Crystal & Symmetry & Theory & Field gradient Vzz (Au) [×10²¹ V/m²] & Field gradient's asymmetry (Au) & Quadrupole coupling size (Au) [MHz] & Highest NQR line (Au) [MHz] \\
\hline
AuAlS2 & C2 & r²SCAN & -47.1 & 0.41 & 623 & 320 \\